DFT results

Q: What does r2SCAN+rVV10 give for single Ru atom on freestanding pristine monolayer MoSe₂ in the 1H phase (relaxed adsorbed position, 81 atoms per periodic cell of the sheet)?
A: The absolute HOMO level on the vacuum scale, atom side is -4.99 eV and the LUMO energy referenced to vacuum at the atom-bearing face is -4.18 eV.

Task: estimate the HSE06+rVV10 on r2SCAN+rVV10 geometries result for one Ru atom on free-standing monolayer h-BN with a six-atom hole (one ring) (where it lands, in a periodic sheet of 66 atoms).
Answer: absolute HOMO level on the vacuum scale, atom side -5.37 eV and LUMO energy referenced to vacuum at the atom-bearing face -3.63 eV

Task: estimate the HSE06+rVV10 on r2SCAN+rVV10 geometries result for single Fe atom on freestanding pristine hexagonal bilayer SiO₂ (relaxed adsorbed position, 84 atoms per periodic cell of the sheet).
Answer: absolute HOMO level on the vacuum scale, atom side -4.48 eV and LUMO energy referenced to vacuum at the atom-bearing face -2.63 eV

Task: estimate the HSE06+rVV10 on r2SCAN+rVV10 geometries result for one Na atom on free-standing monolayer h-BN with a single B vacancy whose 3 rim atoms are replaced by O (where it lands, in a periodic sheet of 71 atoms).
Answer: absolute HOMO level on the vacuum scale, atom side -2.67 eV and LUMO energy referenced to vacuum at the atom-bearing face -1.82 eV

Q: What does r2SCAN+rVV10 give for one Au atom on suspended single-layer 1T-ZrS₂ with a closest-spaced pair of V_S, one per face (relaxed adsorbed position, 46 atoms per periodic cell of the sheet)?
A: The absolute HOMO level on the vacuum scale, atom side is -5.16 eV and the LUMO energy referenced to vacuum at the atom-bearing face is -5.05 eV.

Task: estimate the r2SCAN+rVV10 result for isolated Sc atom on a suspended pristine 1T-PtSe₂ monolayer (relaxed adsorbed position, 48 atoms per periodic cell of the sheet).
Answer: absolute HOMO level on the vacuum scale, atom side -4.99 eV and LUMO energy referenced to vacuum at the atom-bearing face -4.55 eV

Task: estimate the HSE06+rVV10 on r2SCAN+rVV10 geometries result for free-standing monolayer 1H-MoS₂ at 6% biaxial tension with two S vacancies, one in each face and as close as possible, plus one adsorbed Ru atom (relaxed adsorbed position, 79 atoms per periodic cell of the sheet) (remark: the spin state depends on the k-mesh).
Answer: absolute HOMO level on the vacuum scale, atom side -6.08 eV and LUMO energy referenced to vacuum at the atom-bearing face -5.75 eV

Task: estimate the r2SCAN+rVV10 result for Zr (single atom) / free-standing 1L h-BN with one V_B (relaxed adsorbed position, 71 atoms per periodic cell of the sheet).
Answer: absolute HOMO level on the vacuum scale, atom side -3.33 eV and LUMO energy referenced to vacuum at the atom-bearing face -2.21 eV

Q: What does r2SCAN+rVV10 give for one In atom on an ideal, vacancy-free GaSe ML membrane (freestanding) (relaxed adsorbed position, 64 atoms per periodic cell of the sheet)?
A: The absolute HOMO level on the vacuum scale, atom side is -3.68 eV and the LUMO energy referenced to vacuum at the atom-bearing face is -3.32 eV.

Q: What does HSE06+rVV10 on r2SCAN+rVV10 geometries give for isolated Ta atom on a suspended pristine 1T-HfS₂ monolayer (relaxed adsorbed position, 48 atoms per periodic cell of the sheet)?
A: The absolute HOMO level on the vacuum scale, atom side is -5.46 eV and the LUMO energy referenced to vacuum at the atom-bearing face is -4.79 eV.

Task: estimate the HSE06+rVV10 on r2SCAN+rVV10 geometries result for single Fe atom on freestanding 1H-WSe₂ monolayer with an Se divacancy formed by removing the top and bottom Se atoms of one column (relaxed adsorbed position, 79 atoms per periodic cell of the sheet).
Answer: absolute HOMO level on the vacuum scale, atom side -4.64 eV and LUMO energy referenced to vacuum at the atom-bearing face -3.86 eV

Task: estimate the HSE06+rVV10 on r2SCAN+rVV10 geometries result for isolated Na atom on a suspended pristine 1T-SnS₂ monolayer (relaxed adsorbed position, 48 atoms per periodic cell of the sheet) (remark: the spin state depends on the k-mesh).
Answer: absolute HOMO level on the vacuum scale, atom side -4.49 eV and LUMO energy referenced to vacuum at the atom-bearing face -4.21 eV